Calculated properties

Within DFT-r2SCAN, B-doped Si₃Ge (P-4m2, 3.12% of Ge sites substituted, 3.8×10²⁰ cm⁻³) (neutral dopants arranged periodically in an ordered alloy, fixed undoped r2SCAN cell, without spin-orbit interaction) (remark: not checked against measurements) is found to have an energy of the conduction valley at 0.33 of the way from Γ to Z relative to the band edge (undoped host) of 0.189 eV and a change on doping in the energy of the conduction valley at 0.33 of the way from Γ to Z relative to the band edge of -0.011 eV. A Zn atom (bonded to 4 O; to 5 O without the defect; 2.03 Å from the defect) at an O vacancy (charge 0; the missing O was bonded to 2 Ga and 1 Zn; nearest metals Ga at 1.5 Å, Ga at 1.6 Å, Zn at 2.0 Å, Zn at 2.7 Å and Zn at 3.6 Å) in amorphous gallium zinc oxide with an atomic Ga:Zn ratio of 1:2 was studied in HSE06 on r²SCAN geometries (remark: such values missed their lab check; a learned potential made the glass), where its quadrupole coupling C_Q of ⁶⁷Zn equals 38.4 MHz. Within LAK on r²SCAN geometries, an In atom (neighbours O at 2.06, 2.10, 2.13, 2.14 and 2.36 Å; nearest metal In at 3.35 Å; 5.59 Å from the defect) at an O vacancy holding one H (charge 0; as H on metal; the missing O was bonded to 1 In, 1 Ga and 1 Zn; nearest metals Ga at 1.9 Å, In at 2.0 Å, Zn at 2.3 Å, In at 2.8 Å and Ga at 3.0 Å) in amorphous multicomponent oxide with In, Ga and Zn cations in a mole ratio of 3:2:1 (remark: a learned potential made the glass; it may ionize in a larger cell; this form is never the stable one in HSE06) is found to have a net s spin on the atom (in its PAW sphere) of 0.003 electrons, a net p spin on the atom (in its PAW sphere) of 0.001 electrons and a net d spin on the atom (in its PAW sphere) of 0.000 electrons. gaseous VCl2⁻ (quintet, anion of: vanadium dichloride) was studied in ωB97X-D3(BJ), where its V-Cl distance (center to ligand) equals 2.343 Å and its Cl-V-Cl angle equals 180 degrees. Within rev-vdW-DF2, CO adsorbed on Si-terminated MnP-type RhSi(011) (axes b < a < c) is found to have a zero-point energy change on adsorption of 0.06 eV, a net Bader charge on the adsorbate of -0.22 e, a work function change on adsorption (one adsorbate per 1.58 nm²) of 0.12 eV and a highest harmonic wavenumber of the adsorbate of 1861 cm-1. Within transition-state theory on rev-vdW-DF2//r²SCAN+rVV10, the reaction GeH3* → GeH2* + H* (decomposition of an adsorbed fragment; the group's H moves to a surface Si atom that is two bonds from its site, and its Ge atom bonds to a surface Si atom that is bonded to its site) at the two atoms of one dimer (Si-GeH3 and Si-H) on otherwise clean Si(001)-2×1 with an in-plane strain of −3.0% (cell cross-section 2.22 nm² parallel to the surface) (remark: r2SCAN+rVV10 missed its lab check on barriers; a bare dimer is flat rather than buckled in some state; a state with two lone dangling bonds may have a lower, spin-polarized form) is found to have a log10 of the rate constant of crossing the barrier in s⁻¹ (400 °C) of 7.1, a log10 of the rate constant of crossing the barrier in s⁻¹ (600 °C) of 8.4, a log10 of the rate constant of crossing the barrier in s⁻¹ (800 °C) of 9.3 and a log10 of the rate constant of crossing the barrier in s⁻¹ (1000 °C) of 9.8. the reaction TaH* + H* → Ta* + H₂* on Si-terminated TaSi₂(101̄2) was studied in r²SCAN+rVV10//rev-vdW-DF2 (remark: this method puts whole depositions too far uphill; the surface itself rearranges), where its reaction energy (each species adsorbed separately) equals 1.07 eV. Within HSE06 ΔSCF on r²SCAN geometries, a Zn atom (neighbours O at 1.92, 1.98, 2.13 and 2.29 Å; H at 1.69 Å; nearest metal Ga at 2.99 Å; 1.69 Å from the defect) at interstitial H (charge -1; as H on metal; nearest metals Zn at 1.7 Å, In at 2.0 Å, Ga at 2.5 Å, Zn at 3.0 Å and In at 3.1 Å) in amorphous multicomponent oxide with In, Ga and Zn cations in a mole ratio of 4:2:3 (remark: not checked against measurements; a learned potential made the glass; usually not the lowest form at this charge; includes a lasting rearrangement of the glass; without the cell's charged background, about 0.2 eV higher per unit of positive charge) is found to have a core-level Zn 2p binding-energy shift (relative to its element's mean in the defect-free film) of -0.07 eV. Within r²SCAN + defect scattering theory, a substitutional tungsten dopant (W_{Ir}) in cubic Ir (iridium) [Fm3̄m, No. 225] (remark: spin-orbit coupling would change it) is found to have a residual resistivity in the dilute limit of 2.14 μΩ cm per at.%. Within B2GP-PLYP-D3(BJ)//ωB97X-D3(BJ), the gas-phase dissociation SiEt(NMe2)3 → SiEt(NMe2)2 + NMe2 (remark: not checked against measurements) is found to have a bond dissociation energy at 0 K of 4.14 eV. An F atom (bonded to Mo; 3.4 Å above the adsorbate-free surface's top heavy atom) of intact adsorbed MoF6 on distorted form of the adsorbate-free c-TaN(100) surface (θ = 0.65 nm⁻²) was studied in PBEsol ΔSCF on r²SCAN+rVV10 geometries (remark: its lab check passed, but had no case like this; the thin slab distorts; the surface is metastable, as it has a lower form; the slab is probably too thin, so it may be 0.4 eV off; at best metastable, as a reacted form is lower), where its core-level F 1s binding energy (from the Fermi level, calibrated to one measured line) equals 682.92 eV. Within r²SCAN on r²SCAN+rVV10 geometries, the reaction Si-O + HBr → Si-Br + H-O of one molecule with one Si-O bond in amorphous Si2N2O (mean over 3 typical bonds) (remark: the same calculation in r2SCAN+rVV10 missed its lab check on reaction energies; a learned potential made the glass; many such bonds gave no path; at some sites the attacked bond doesn't fully break) is found to have a reaction energy (from the free gas and the empty glass, negative if favourable) of 2.41 eV. Within rev-vdW-DF2//r²SCAN+rVV10, the reaction H(g) → H(surface) on 4H-SiC(0001), with one H on each top Si atom, after adsorbing 12.2 H per nm² (simulation cell with a 0.98 nm² cross-section parallel to the surface) (remark: r2SCAN+rVV10 missed its lab check on metals; a rebuilt layer, which a real surface needn't reach; on the hexagonally stacked one of this polytype's two terraces) is found to have a mean reaction energy (from zero up to this coverage) of -2.22 eV. Interstitial boron (Bᵢ) diffusion in cubic Pt (platinum) [Fm3̄m, No. 225] was studied in PBEsol + harmonic transition-state theory on rescaled r²SCAN geometries and vibrations (remark: the same calculation in r2SCAN missed its lab check on diffusivities; run without spin, though r2SCAN would give the crystal moments), where its log10 of the diffusivity in m²/s (100 °C) equals -24.2, its log10 of the diffusivity in m²/s (400 °C) equals -16.2, its log10 of the diffusivity in m²/s (800 °C) equals -12.4, its activation energy of diffusion (Arrhenius slope at 400 °C) equals 1.34 eV and its log10 of the diffusion prefactor D0 in m²/s (400 °C) equals -6.1. the gas-phase reaction SiH2F2 → SiHF + HF was studied in ωB97M(2)//PBE0-D3(BJ) (remark: not checked against measurements), where its reaction enthalpy at 298 K equals 338.2 kJ/mol. Within DFT-r2SCAN, Sb on the Si site at the (114)[11̄0] symmetric tilt grain boundary in C11b MoSi₂ (one solute per 0.81 nm² of GB, occupying the Si site that is most compressed) (remark: not checked against measurements) is found to have a segregation energy from a substitutional site in bulk MoSi2 (negative if bound) of 0.30 eV. Hydrogen at the nitrogen position (H_{N}) in wurtzite aluminum nitride (q = -1, S = 1/2, H displaced into an interstitial-vacancy-like configuration, defect density 1e20 cm⁻³, without electron-phonon scattering, isotropic average) was studied in HSE06 (partly with r²SCAN force constants) + T-matrix and Boltzmann transport (remark: the same calculation in r2SCAN missed its lab check on dopants that give free carriers; the defect's scattering is probably a little low; leaves out scattering by the defect's spin or reorientation; the change in the bonds probably reaches beyond the atoms calculated; from a small supercell, whose images affect the defect strongly; rough, as a distortion around the defect is nearly unstable), where its reduction of the lattice thermal conductivity at 300 K equals 69 % and its added thermal resistivity at 300 K equals 6.7 m K/kW. Within LDA on r²SCAN+rVV10 geometries, Ti in place of Al at the 180° domain wall on (11-20) in wurtzite AlN (the armchair inversion boundary, charge +1, one defect per 107 Å² of wall) (remark: not checked against measurements; uncorrected for its images' field, which can attract the wall) is found to have a binding energy to the wall (positive if they attract) of 0.096 eV and a size of its energy difference between the two domains of 0.000 eV. the reaction CCHCHC(C)CCHO* → CCHCHC(C)C* + HCO* on Ru(0001) was studied in harmonic transition-state theory on RPBE//rev-vdW-DF2, where its log10 of the forward rate constant in s⁻¹ (200 °C) equals 4.6, its log10 of the forward rate constant in s⁻¹ (300 °C) equals 6.0, its log10 of the forward rate constant in s⁻¹ (400 °C) equals 7.0 and its log10 of the backward rate constant in s⁻¹ (300 °C, per site at unit coverages) equals 7.4. Within rev-vdW-DF2, Al(C₂H₅)₂I* → Al(C₂H₅)₂* + I* on the Al-terminated θ-CuAl₂(001) surface is found to have a Al-I distance in the transition state (breaking bond) of 3.34 Å, a magnitude of the transition state's imaginary frequency (rigid slab) of 32 cm-1 and a zero-point correction to the forward barrier of -0.02 eV. gaseous TeO3 (name: tellurium trioxide) was studied in ωB97M-V//ωB97X-D3(BJ), where its O 2p share of the orbital emptied by vertical ionization equals 97 % and its root-mean-square radius of the orbital emptied by vertical ionization equals 1.2 Å. Within DD-r²SCAN, mercury at the aluminum position (Hg_{Al}) in sapphire (alumina) (charge-state-specific ground-state geometry) (remark: the supercell may bias an open shell's anisotropy; not checked against measurements) is found to have a slope of the formation energy with tensile biaxial strain in the (001) plane (charge 0) of -377 meV/%, a slope of the formation energy with tensile strain under uniaxial stress along [100] (charge 0, minimum over orientations) of -167 meV/% and a slope of the formation energy with tensile strain under uniaxial stress along [100] (charge 0, maximum over orientations) of -103 meV/%. Within RPBE//r²SCAN+rVV10, a neutral B atom on Ge's site in hydrogen-passivated germanium (001) surface with 2×1 periodicity (cell cross-section 1.28 nm² parallel to the surface) (remark: r2SCAN+rVV10 missed its lab check) is found to have a segregation energy from the ninth atomic layer to the sixth atomic layer (negative if favourable) of 0.00 eV and a segregation energy from the ninth atomic layer to the top atomic layer, with that site's H gone to the gas as ½ H2 (negative if favourable) of 0.80 eV. A Si atom (in SiH; bonded to H, and to 2 Ru of the surface) of reacted SiH3 (split into SiH (on Ru) and 2 × H (on Ru)) on bare RuAl(110) (coverage 1.00 per nm²) was studied in r²SCAN ΔSCF on r²SCAN+rVV10 geometries (remark: its lab check passed, but had no case like this; other products may be lower), where its core-level Si 2p3/2 binding energy (from the Fermi level, calibrated to one measured line) equals 99.20 eV. Within r²SCAN+rVV10 with HSE06 band edges, sodium at the indium position (Na_{In}) in zinc-blende indium phosphide (at the chemical-potential limit giving the lowest formation energy, Δμ(Na) = -0.8 eV, Δμ(In) = -0.5 eV (elemental references)) (remark: not checked against measurements) is found to have a formation energy with Fermi level at valence band top (charge -2) of 3.91 eV. Within PBEsol on rescaled r²SCAN geometries, a free-standing [100] nanowire (d = 0.78 nm) of cubic CoSi (cobalt monosilicide) [P2₁3, No. 198] (20 atoms/cell, cell formula Co₁₀Si₁₀) (remark: functionals differ widely on its moments) is found to have a largest atomic magnetic moment of 0.43 μB, a lowest atomic magnetic moment (negative if opposed to the largest) of -0.07 μB and a net sum of the atomic magnetic moments (per 20-atom cell) of 0.85 μB. a single gas-phase pair of neutral Mg and Mn atoms (ΔE = E_pair − ΣE_atom, lowest electronic state identified) was studied in scalar-relativistic ωB97M-V (remark: not checked against measurements), where its interaction energy (0.45 Å apart) equals 843.5 eV, its interaction energy (0.5 Å apart) equals 617.9 eV, its interaction energy (0.6 Å apart) equals 358.8 eV, its interaction energy (0.7 Å apart) equals 226.5 eV, its interaction energy (0.8 Å apart) equals 148.3 eV and its interaction energy (0.9 Å apart) equals 96.50 eV. H at the coincidence interface of Ir(111) with N-terminated WC-type TaN(0001) (one solute atom per 1.02 nm², matched at 16:13 surface cells, rotated by 13.9°, TaN strained by 2.7% and 2.7%) was studied in DFT-r2SCAN (remark: not checked against measurements; an idealized interface, with no sites tried inside the TaN; the fracture surfaces are metastable), where its free-surface segregation energy from an interstitial site in bulk Ir (negative if bound) (solute on the TaN fracture surface) equals -2.34 eV. Within ωB97M-V//PBE0-D3(BJ), the gas-phase reaction TaEt3 → TaEt2 + Et (remark: a ground state's spin is unsure) is found to have a bond dissociation enthalpy at 298 K of 265.4 kJ/mol, a Gibbs energy of reaction at 298 K and 1 bar of 211 kJ/mol, a Gibbs energy of reaction at 500 K and 1 bar of 173 kJ/mol and a Gibbs energy of reaction at 700 K and 1 bar of 135 kJ/mol. cubic YPb₃ [Pm3̄m, No. 221] (crystal structure from r2SCAN) was studied in r²SCAN + Boltzmann transport with a constant mean free path (remark: not checked against measurements), where its transverse orbital magnetoresistance Δρ/ρ (averaged over three axes, with field times mean free path at 100 T nm) equals 3.0 %, its transverse orbital magnetoresistance Δρ/ρ (averaged over three axes, with field times mean free path at 1000 T nm) equals 53 %, its longitudinal orbital magnetoresistance Δρ/ρ (averaged over three axes, with field times mean free path at 100 T nm) equals 2.1 % and its longitudinal orbital magnetoresistance Δρ/ρ (averaged over three axes, with field times mean free path at 1000 T nm) equals 30 %. the reaction SnFI₃⁺(g) → SnI₃⁺(g) + F(g) was studied in ωB97M-V//ωB97X-D3(BJ) (remark: not checked against measurements), where its dissociation energy at 0 K equals 2.63 eV. Within B3LYP-D4/C-PCM, the first intermediate on the reaction profile for Y-O bond breaking in water with H₃PO₄ as the etchant (Y₂O₃ represented by the Y(OH)₂(H₂O)-OY(OH)₂(H₂O) cluster) (3 further explicit waters, etchant at 1 mol/L, a path on which the metal first binds the new group; at this point: with the bond whole and a new group other than water on the metal) is found to have a Y-O distance (bond to the leaving group) of 2.253 Å.